Calculated properties

When the (10-10) face of TiNb2C in P6_3/mmc, hexagonal (film 8.0 angstroms in thickness) is calculated with PBEsol, the mean density of states in a window of roughly ±0.2 eV centred on E_F is 1.262 states/eV per atom.

We ran TASK on the (010) face of Mg2CdTe3 in Cc, monoclinic (film 13.7 angstroms in thickness) and found that its electron affinity is 2.59 eV.

Experiment gives bulk HgSe (F-43m) a band gap of 0.0 eV (zero-gap material). When a 2D sheet of mercury selenide (HgSe) in Pnma, orthorhombic (1 monolayer) is calculated with HISS, the computed band gap is 2.04 eV.

When the (10-10) face of BaIrGa2 in P6_3/mmc, hexagonal (film 7.4 angstroms in thickness) is calculated with vdW-DF-cx, the vacuum work function is 3.07 eV.

When HfNb2Mo in P4/mmm, tetragonal is calculated with PBEsol, the mean density of states in a window of roughly ±0.2 eV centred on E_F is 1.197 states/eV per atom, the mean Fermi speed is 4.267 10⁵ m/s, the VRH shear modulus G is 52.13 GPa, the polycrystalline Young's modulus (Hill) is 141.9 GPa, the C11 is 291.9 GPa and the C12 is 114.2 GPa.

When a substitutional selenium impurity at the phosphorus site (next to 1 Al and 3 In) in In3AlP2Sb2 in Pm, monoclinic (1/8 substitution) is calculated with PBEsol, the mean density of states in a window of roughly ±0.4 eV centred on E_F is 0.195 states/eV per atom.

We ran r²SCAN+SOC on the (11-20) face of RaCd2P2 in P-3m1, trigonal (film 4.4 angstroms in thickness) and found that its computed lowest direct bandgap is 1.238 eV.

We ran PBEsol on Sr2Ag4GaSn3 in C222, orthorhombic (remark: doubtful: the k-mesh, or the interpolation on it, may be too coarse) and found that its unit-cell parameter a is 6.372 Å, its b lattice parameter is 6.405 Å and its c-axis lattice parameter is 11.65 Å.